Simulation summary

monoclinic Ag₂CO₃ (pressurized to 5 GPa) was studied in r2SCAN meta-GGA, where its distance from C to its farthest first-shell neighbor equals 1.296 Å and its dilatation ΔV/V equals -7.687 %.

Within HSE06 hybrid DFT, Al₄CO₄ (#36) (uniaxial strain ε = +0.75% along [001]) is found to have a distance from C to its farthest first-shell neighbor of 1.957 Å and an average lateral strain of -0.216 %.

Sn7C (Pmm2) (+0.75% uniaxial strain along [001]) was studied in r2SCAN meta-GGA, where its distance from C to its farthest first-shell neighbor equals 2.424 Å and its average lateral strain equals -0.235 %.

Within r2SCAN meta-GGA, Ti₆Al₃C₂N (#8) ((010) biaxial strain, ε = +2.4%) is found to have a distance from C to its farthest first-shell neighbor of 2.142 Å and an ε_⊥ (normal to the (010) plane) of -0.978 %.

Mg2C3 (Pnnm) (-3.6% biaxial strain in the (001) plane) was studied in r2SCAN meta-GGA, where its distance from C to its farthest first-shell neighbor equals 1.317 Å and its ε_⊥ (normal to the (001) plane) equals 3.544 %.

C6N4 (P21/c) (at 1.5 GPa) was studied in r2SCAN+D3(BJ), where its distance from C to its farthest first-shell neighbor equals 1.415 Å and its dilatation ΔV/V equals -9.997 %.

Within r2SCAN meta-GGA, SnCSi (#44) ((001) biaxial strain, ε = +2.4%) is found to have a distance from C to its farthest first-shell neighbor of 2.251 Å and an ε_⊥ (normal to the (001) plane) of -2.087 %.

Within r2SCAN meta-GGA, Ta₆C₅ (#12) ((001) biaxial strain, ε = +1%) is found to have a distance from C to its farthest first-shell neighbor of 2.265 Å and an ε_⊥ (normal to the (001) plane) of -0.704 %.

Sn₃Si₆C (#44) ((001) biaxial strain, ε = +1%) was studied in DFT (PBEsol), where its distance from C to its farthest first-shell neighbor equals 2.302 Å and its ε_⊥ (normal to the (001) plane) equals -0.873 %.

AgCNS (Pnnm) (+0.75% biaxial strain in the (001) plane) was studied in HSE06 hybrid DFT, where its distance from C to its farthest first-shell neighbor equals 1.158 Å and its ε_⊥ (normal to the (001) plane) equals -0.457 %.

Within r2SCAN+D3(BJ), SiC (#65) (pressurized to 4 GPa) is found to have a distance from C to its farthest first-shell neighbor of 1.366 Å and a dilatation ΔV/V of -3.438 %.

Within r2SCAN meta-GGA, Ti2V3C4 (C2/m) (at 8 GPa) is found to have a distance from C to its farthest first-shell neighbor of 2.120 Å and a dilatation ΔV/V of -3.118 %.

C₄N₆ (#64) (pressurized to 2 GPa) was studied in r2SCAN+D3(BJ), where its distance from C to its farthest first-shell neighbor equals 1.422 Å and its dilatation ΔV/V equals -11.61 %.

Within r2SCAN meta-GGA, AgC₂N₃ (#62) ((001) biaxial strain, ε = -1%) is found to have a distance from C to its farthest first-shell neighbor of 1.287 Å.

Within r2SCAN+rVV10, HgCN₂ (#14) ((010) biaxial strain, ε = +1.5%) is found to have a distance from C to its farthest first-shell neighbor of 1.284 Å and an ε_⊥ (normal to the (010) plane) of -1.162 %.

CH₅NO₂ (#7) (pressurized to 1 GPa) was studied in r2SCAN+D3(BJ), where its distance from C to its farthest first-shell neighbor equals 1.106 Å and its dilatation ΔV/V equals -5.224 %.

Si₃CSn₂ (#44) ((100) biaxial strain, ε = -1.5%) was studied in r2SCAN meta-GGA, where its distance from C to its farthest first-shell neighbor equals 2.274 Å and its ε_⊥ (normal to the (100) plane) equals 1.023 %.

Within r2SCAN meta-GGA, Ge7C (Amm2) (-0.8% biaxial strain in the (001) plane) is found to have a distance from C to its farthest first-shell neighbor of 2.232 Å and an ε_⊥ (normal to the (001) plane) of 0.599 %.

Within r2SCAN meta-GGA, Ge5C3 (Cm) (+1% biaxial strain in the (001) plane) is found to have a distance from C to its farthest first-shell neighbor of 1.578 Å and an ε_⊥ (normal to the (001) plane) of -0.667 %.

Within r2SCAN meta-GGA, PbSi₃CGe₃ (#25) is found to have a distance from C to its farthest first-shell neighbor of 1.899 Å.

CH2ClF (P21) (at 2 GPa) was studied in HSE06+D3, where its distance from C to its farthest first-shell neighbor equals 1.084 Å and its dilatation ΔV/V equals -16.08 %.

Within HSE06 hybrid DFT, Rb2CuAuC4 (Pmmm) (at 1 GPa) is found to have a distance from C to its farthest first-shell neighbor of 1.239 Å and a dilatation ΔV/V of -6.029 %.

Within r2SCAN meta-GGA, Si₇C (#38) is found to have a distance from C to its farthest first-shell neighbor of 2.135 Å.